- freestanding ZrO₂ membrane with (001) faces and 3 cation layers, derived from the polar oIII polymorph (Pca2_1), polar axis c, bare: LDA on r2SCAN+rVV10 geometries (remark: not checked against measurements) energy of the crystal that it was cut from relative to the bulk monoclinic (P21/c) phase 40.1 meV per cation
- a free-standing (011) film of 8 cation layers cut from polar orthorhombic (Pca21) Hf0.5Zr0.5O2, polar axis c, Hf and Zr in alternate planes, with 3 × (O added as a peroxide) on each face per 37 Å² cell: r2SCAN on r2SCAN+rVV10 geometries (remark: not checked against measurements) energy of the crystal that it was cut from relative to the bulk monoclinic (P21/c) phase 54.6 meV per cation, vacuum level at the polarization's positive face minus that at its negative face -1.17 eV